Calculated properties

Within GW (G₀W₀@PBE), Na3As (space group Fm-3m) (-1.5% uniaxial strain along [110]) is found to have a theoretical E$_{gap}$ of 0.73 eV.
monoclinic TaNbAs$_{2}$O$_{10}$ (space group Pm) was studied in DFT (PBEsol), where its theoretical E$_{gap}$ equals 0.66 eV.